Computed values

monoclinic ordered Hf0.5Ti0.5Si2 (001) (space group C2/m), 14.5 Å film | PBE | work function: 4.2 eV
B1 scandium antimonide (001), 8.8 Å film | PBE | work function: 4.1 eV
GaSBr, arsenic substitutional on sulfur in a sheet, 12.5% As | HSE06 | work function: 6.2 eV
orthorhombic Ru2Pt (010) (space group Immm), 7.6 Å film | r2SCAN | work function: 5.0 eV